First-principles data

DFT (r2SCAN) run on La2Pd3PtSn4 in P-4m2, #115 finished: energy of formation = -0.88 eV/atom
r2SCAN+rVV10 run on BiCa2SbZn in Pmmn, #59 finished: energy above hull = 10 meV/atom, cohesive energy = 3.16 eV/atom, density = 5.53 g/cm³, formation energy with spin-orbit coupling = -0.853 eV/atom
DFT (r2SCAN) run on PtRuSc2 in P4/mmm, #123 finished: interband ε2 (0.5 eV) = 67, interband ε2 (0.75 eV) = 65, interband ε2 (1 eV) = 49, interband ε2 (1.25 eV) = 33, interband ε2 (1.5 eV) = 26, interband ε2 (2 eV) = 15
DFT (r2SCAN) run on AgAu3Ga4Y2 in P-4m2, #115 finished: elastic constant (C11) = 142 GPa, elastic constant (C12) = 76.9 GPa, elastic constant (C13) = 98.1 GPa, elastic constant (C33) = 144 GPa, elastic constant (C44) = 36.7 GPa, elastic constant (C66) = 30.7 GPa
r2SCAN+rVV10 run on La3S2Se in P-3m1, #164 finished: shear modulus = 39.8 GPa, Young's modulus = 103 GPa, Poisson ratio = 0.29, density = 5.92 g/cm³, hydrostatic bulk modulus = 83.3 GPa, universal anisotropy index = 2.9
r2SCAN+U run on quadruple perovskite Cu3Mn4O12Sm finished: energy of formation = -1.86 eV/atom
DFT (r2SCAN) run on Ca2Rh3ZnGe4 in P-4m2 finished: quadrupole coupling size (Zn) = 4.32 MHz, highest NQR line (Zn) = 1.30 MHz
DFT (r2SCAN) run on NNi2Si2Sr in I4/mmm, #139 finished: states at the Fermi level per eV per atom of its element (Sr 4d) = 0.21, states at the Fermi level per eV per atom of its element (Ni 3d) = 0.44, states at the Fermi level per eV per atom of its element (Si 3p) = 0.26, states at the Fermi level per eV per atom of its element (N 2p) = 0.11
DFT (r2SCAN) run on Ca2In3Pd in Pmm2, #25 finished: plasma frequency = 5.09 eV, rms Fermi velocity = 7.97 ×10⁵ m/s, resistivity times mean free path = 16.0 ×10⁻¹⁶ Ω m², lowest plasma frequency = 3.82 eV, highest plasma frequency = 6.56 eV, resistivity times mean free path along best axis = 10.6 ×10⁻¹⁶ Ω m²
DFT (r2SCAN) run on MnRb3S6Sc2 in C2/m, #12 finished: energy above hull = 58 meV/atom, cohesive energy = 4.27 eV/atom, density = 3.45 g/cm³
r2SCAN+rVV10 run on CaI5K2Li in Cmc2_1, #36 finished: nearest neighbours (Li–I) = 2.66 Å, nearest neighbours (Ca–I) = 3.08 Å, nearest neighbours (K–I) = 3.46 Å
r2SCAN+rVV10 run on AlCdGaTe4 in I-4, #82 finished: hole mass (in the ab plane) = 0.59 m_e, hole mass (along c) = 0.63 m_e
DFT (r2SCAN) run on Au6GaInSr2 in C2/m, #12 finished: states at the Fermi level per eV per atom of its element (Sr 4d) = 0.40, states at the Fermi level per eV per atom of its element (Au 5d) = 0.093, states at the Fermi level per eV per atom of its element (In 5s) = 0.059, states at the Fermi level per eV per atom of its element (In 5p) = 0.76, states at the Fermi level per eV per atom of its element (Ga 4s) = 0.063, states at the Fermi level per eV per atom of its element (Ga 4p) = 0.67
DFT (r2SCAN) run on alpha-Sb2Zr finished: nearest neighbours (Sb–Sb) = 2.92 Å, nearest neighbours (Zr–Sb) = 2.96 Å
DFT (r2SCAN) run on Cu2LaRh3 in P6/mmm, #191 finished: mean Bader basin volume (La) = 20.2 Å³, mean Bader basin volume (Rh) = 18.0 Å³, mean Bader basin volume (Cu) = 12.4 Å³
r2SCAN+rVV10 run on LaSe4SrY2 in P2/m, #10 finished: elastic constant (C11) = 124 GPa, elastic constant (C12) = 36.7 GPa, elastic constant (C13) = 56.5 GPa, elastic constant (C22) = 124 GPa, elastic constant (C23) = 56.9 GPa, elastic constant (C33) = 107 GPa
r2SCAN+rVV10 run on Ag3As2Cs2K in R-3m, #166 finished: hole mass (in the ab plane) = 1.7 m_e, hole mass (along c) = 1.1 m_e
DFT (r2SCAN) run on BRu3 in Cmcm, #63 finished: mean Bader charge (Ru) = 0.03 e, mean Bader charge (B) = -0.08 e
DFT (r2SCAN) run on FeCoB in Fmmm finished: states at the Fermi level per eV per atom of its element (Fe 3d) = 0.53, states at the Fermi level per eV per atom of its element (Co 3d) = 0.81, states at the Fermi level per eV per atom of its element (B 2p) = 0.11
DFT (r2SCAN) run on AuCMn2 in R-3m, #166 finished: net moment = 0.00 μB/atom
DFT (r2SCAN) run on B2Rh5SbSc2 in P4/mbm, #127 finished: quadrupole coupling size (B) = 0.557 MHz, highest NQR line (B) = 0.284 MHz, field gradient Vzz (Sb) = 8.38 ×10²¹ V/m², field gradient's asymmetry (Sb) = 0.00, quadrupole coupling size (Sb) = 110 MHz, highest NQR line (Sb) = 33.0 MHz
DFT (r2SCAN) run on Ga2Pu in P6/mmm, #191 finished: mean interband ε2 from 800 to 2500 nm = 21
r2SCAN+rVV10 run on Np3Rb3S8Sn in R-3m, #166 finished: energy of formation = -1.64 eV/atom
r2SCAN+rVV10 run on Rb2KBP2 in C2/c finished: quadrupole coupling size (K) = 1.80 MHz, highest NQR line (K) = 0.998 MHz, field gradient Vzz (B) = -2.93 ×10²¹ V/m², field gradient's asymmetry (B) = 0.01, quadrupole coupling size (B) = 2.87 MHz, highest NQR line (B) = 1.44 MHz